the Bethe-Salpeter equation for an X-ray absorption spectrum (on r2SCAN's bands) predicts that paralaurionite (lead hydroxychloride) has a BSE-calculated cross-section σ at the first peak of the chlorine K-edge NEXAFS spectrum of 0.21 Mb. the Bethe-Salpeter equation for an X-ray absorption spectrum (on r2SCAN's bands) gives Cl2Li5PSe4 (#38) a BSE-calculated cross-section σ at the first peak of the chlorine K-edge NEXAFS spectrum of 0.23 Mb. the Bethe-Salpeter equation for an X-ray absorption spectrum (on r2SCAN's bands) gives vacancy-ordered double perovskite cesium hexachlorotitanate a BSE-calculated cross-section σ at the first peak of the chlorine K-edge NEXAFS spectrum of 0.08 Mb. the Bethe-Salpeter equation for an X-ray absorption spectrum (on r2SCAN's bands) predicts that Ba3Cl4F4Pb (#99) (remark: at one of Cl's 4 sites) has a BSE-calculated cross-section σ at the first peak of the chlorine K-edge NEXAFS spectrum of 0.24 Mb.